Simulation summary

* reaction Ru(cymene)(tmm)* → Ru(tmm)* + cymene* on Ru(0001), cymene: p-cymene, tmm: trimethylenemethane: optB88-vdW//rev-vdW-DF2 (remark: the same calculation in rev-vdW-DF2 missed its lab check; DFT didn't follow the whole path; the saddle is mainly another motion than the bond's breaking) forward activation barrier from the adsorbed reactant 0.88 eV, apparent activation energy relative to the gas-phase reactant -0.85 eV
* C₂H₂* → CHC* + H* on Mo(110): optB88-vdW//rev-vdW-DF2 (remark: the same calculation in rev-vdW-DF2 missed its lab check) forward activation barrier from the adsorbed reactant 1.10 eV, apparent activation energy relative to the gas-phase reactant -2.88 eV
* elementary step SiH₃Cl* → SiH₃* + Cl* on the Si termination of C54-TiSi₂(111) at 8.8 nm⁻² Si precoverage, in-plane cell area 1.36 nm²: optB88-vdW//rev-vdW-DF2 (remark: the same calculation in rev-vdW-DF2 missed its lab check on clean surfaces' barriers) forward activation barrier from the adsorbed reactant 0.69 eV, transition-state energy relative to the separately adsorbed products 1.09 eV, apparent activation energy relative to the gas-phase reactant 0.29 eV
* CH₃CH(CH₃)CH₃(a) → CH₃C(CH₃)CH₃(a) + H(a) on HfN(100)-Hf/N: r2SCAN+rVV10//rev-vdW-DF2 (remark: the same calculation in rev-vdW-DF2 missed its lab check; the program warned about an electronic state) forward activation barrier from the adsorbed reactant 1.47 eV, apparent activation energy relative to the gas-phase reactant 0.88 eV
* reaction Ir(acac)(CO)2* → Ir(acac)(CO)* + CO* on Ir(111), acac: acetylacetonate: optB88-vdW//rev-vdW-DF2 (remark: the same calculation in rev-vdW-DF2 missed its lab check) forward activation barrier from the adsorbed reactant 0.45 eV, apparent activation energy relative to the gas-phase reactant -2.55 eV
* RhO(Me-amd)* → Rh(Me-amd)* + O* on Rh(111), Me-amd: N,N'-dimethylacetamidinate: optB88-vdW//rev-vdW-DF2 (remark: the same calculation in rev-vdW-DF2 missed its lab check) forward activation barrier from the adsorbed reactant 0.34 eV
* reaction tmeda* → CH3N(CH3)CH2CHN(CH3)CH3* + H* on Si-terminated CoSi2(111), tmeda: tetramethylethylenediamine: r2SCAN+rVV10//rev-vdW-DF2 (remark: the same calculation in rev-vdW-DF2 missed its lab check) forward activation barrier from the adsorbed reactant 1.06 eV, apparent activation energy relative to the gas-phase reactant -0.82 eV
* reaction Ir(Me-amd)(CO)2* → Ir(CO)2* + Me-amd* on Si-terminated IrSi(011) (axes b < a < c), Me-amd: N,N'-dimethylacetamidinate: RPBE//rev-vdW-DF2 forward activation barrier from the adsorbed reactant 0.25 eV, apparent activation energy relative to the gas-phase reactant -1.17 eV
* splitting of adsorbed CH₃C(CH₂)N into adsorbed CH₃C(CH)N and one hydrogen adatom on the silicon-terminated (10-11) plane of hexagonal MoSi₂: r2SCAN+rVV10//rev-vdW-DF2 (remark: the same calculation in rev-vdW-DF2 missed its lab check) forward activation barrier from the adsorbed reactant 0.86 eV
* reaction Ni(CH2CHCH2)(Cp)* → Ni(CH2CHCH)(Cp)* + H* on Al/Ni-terminated NiAl(110) precovered with 2.1 CH2CHCH2 per nm², in-plane cell area 0.94 nm²: optB88-vdW//rev-vdW-DF2 (remark: the same calculation in rev-vdW-DF2 missed its lab check on clean surfaces' barriers) forward activation barrier from the adsorbed reactant 1.45 eV, apparent activation energy relative to the gas-phase reactant 0.56 eV, ΔETS relative to the clean surface (gas-phase reference for both) 0.19 eV
* SiCl₂* → SiCl* + Cl* on W(110): optB88-vdW//rev-vdW-DF2 (remark: the same calculation in rev-vdW-DF2 missed its lab check; further bonds break past the saddle) forward activation barrier from the adsorbed reactant 0.04 eV, apparent activation energy relative to the gas-phase reactant -2.92 eV